Computed values

crystal & symmetry & system & method & remark & result \\
\hline
bare Mo(110) & - & MoCl5 adsorbed on a full inhibitor layer of 1,2,4-triazole (bound by triazole → C2H3N3*; 2.6 per nm²), less one molecule per cell,, 1.54 nm² cell & transition-state theory on optB88-vdW//r²SCAN+rVV10 & not checked against measurements; with estimated vibrations & Arrhenius activation energy for molecular desorption (400 °C) 6.36 eV; lg(k_des/s⁻¹), molecular desorption, T = 250 °C -43.2; lg(k_des/s⁻¹), molecular desorption, T = 400 °C -29.5; lg(k_des/s⁻¹), molecular desorption, T = 550 °C -20.9 \\
reaction Ta((CH3)3CN)(NH2)* → Ta((CH3)3CN)* + NH2* on N-terminated ε-TaN(10-11) & - & - & r²SCAN+rVV10//rev-vdW-DF2 & the same calculation in rev-vdW-DF2 missed its lab check & activation energy from the adsorbed reactant 1.08 eV \\
MgO & Fm-3m & C on O's site, charge +3, spin 1/2, about Cs symmetry & DD-PBE0 on HSE06 geometries & this charge is never the stable one & total net spin on carbon atoms 0.63 electrons; total net spin on magnesium atoms 0.10 electrons; total net spin on oxygen atoms 0.27 electrons \\
α-cristobalite SiO2(101) with 4.9 single silanols per nm² & - & C atom (in C6H16MoN3; bonded to 3 H and C; one of 3 alike) of the adsorbed product of the step O-Mo(NtBu)2(NMe2)* → O-Mo(NtBu)(NMe2)(NH)* + Me2C=CH2 (earlier: Mo(NtBu)2(NMe2)2 binds at O-H and loses NMe2 as HNMe2), coverage 0.61 per nm² & PBEsol ΔSCF on r²SCAN+rVV10 geometries & not checked against measurements; the product may have lower forms & core-level C 1s binding-energy shift (relative to C bonded to 3 H and C in gaseous Mo(NtBu)2(NMe2)2) 0.41 eV \\